Calculated properties

NiRu2Co (#123); GGA-PBEsol; density of states within about 0.2 eV of the Fermi energy: 1.330 states/eV per atom; ⟨v_F⟩: 3.297 10⁵ m/s; degree of spin polarisation around E_F: -10.97 %; largest single-site spin moment (m_max): 0.816 Bohr magnetons; orbital contribution to the magnetic moment of the most magnetic element: 0.029 Bohr magnetons
Pd8HgGe2 (C2/m); GGA-PBEsol; density of states within about 0.4 eV of the Fermi energy: 0.421 states/eV per atom
HfCaN2 (#141); PET-MAD-S 1.6 (machine-learned potential); volume: 13 Å^3/atom
TiRbSe2 (#15); GGA-PBEsol; volume: 31 Å^3/atom
C10F8 (P21/c), at 1.5 GPa; PET-OMat-S+D3(BJ) (machine-learned potential) (remark: without LO-TO splitting); top zone-centre optical mode: 1614 cm^-1
B7N3P3As (#44); r²SCAN; electron effective mass m*: 0.30 m₀
Ni2TiSi6 (#164); GGA-PBEsol; volume: 14 Å^3/atom
AuSrTeF (#129); GGA-PBEsol (remark: doubtful); lattice parameter c: 9.331 Å
GaHgCl4 (#2), +2.4% strain applied along the [100] axis; r2SCAN+D3(BJ); volume: 27 Å^3/atom
AgAsF4 (#123); GGA-PBEsol; optical extinction coefficient at a wavelength of 193 nm: 0.888
TiMg6Se8 (#225); PBEsol+U; softest optical mode frequency at q = 0 (negative if unstable): 67.17 cm^-1; average high-frequency dielectric constant: 7.360; orientationally averaged refractive index in the long-wavelength limit: 2.713; optical birefringence (extraordinary minus ordinary): 0.000
Mn3Co4Fe3 (#156); optB86b-vdW; density of states within about 0.2 eV of the Fermi energy: 1.610 states/eV per atom; degree of spin polarisation around E_F: -39.51 %; largest single-site spin moment (m_max): 3.036 Bohr magnetons
AlIn2PN4 (#6); DFT-LDA (remark: doubtful: it includes the strain energy of another functional's geometry); formation enthalpy: -0.7 eV/atom
Cu3Pd2Co2 (#44), +1% strain applied along the [100] axis; HSEsol; density of states within about 0.2 eV of the Fermi energy: 0.294 states/eV per atom; degree of spin polarisation around E_F: -32.07 %; largest single-site spin moment (m_max): 2.397 Bohr magnetons
V4GaGeC2 (P-6m2); r²SCAN; lattice parameter along the a axis: 2.962 Å; lattice parameter c: 12.40 Å; crystal density: 6.524 g cm⁻³; mean nearest-neighbour (NN) spacing: 2.178 Å
TaLi3O4 (#31); GGA-PBEsol; electron effective mass m*: 0.66 m₀
AlRuSr2O6 (#225), (001) biaxial strain, ε = +2%; GGA-PBEsol (remark: not the ground state); density of states within about 0.2 eV of the Fermi energy: 0.279 states/eV per atom; degree of spin polarisation around E_F: 10.10 %; largest single-site spin moment (m_max): 1.248 Bohr magnetons; E(ε) − E(0): 8.530 meV/atom; average of the two in-plane principal stresses (tension taken as positive): 6.068 GPa
ZrTi6Sn4 (R-3m), +2% biaxial strain in the (0001) plane; MS1; calculated band gap E_g: 0.0 eV
PtMoSi (#65); HSE; softest optical mode frequency at q = 0 (negative if unstable): -120.7 cm^-1
Cu5Pd4 (#71); HSE; density of states within about 0.2 eV of the Fermi energy: 0.239 states/eV per atom
beta-V2Mg2O7, -0.5% strain applied along the [010] axis; HSE; longest V–neighbour distance in the first coordination sphere: 1.804 Å; average transverse strain: 0.071 %
PtSnVSe6 (#8), FM; rVV10; volume: 23 Å^3/atom
BiBa2Sb3Se8 (#8); PBEsol+D3 (remark: doubtful: it includes the strain energy of another functional's geometry); formation enthalpy: -0.8 eV/atom
Si (Ia-3), +1.5% uniaxial strain along [110]; TM; E(ε) − E(0): 2.031 meV/atom; axial stress under uniaxial loading (tensile positive): 2.442 GPa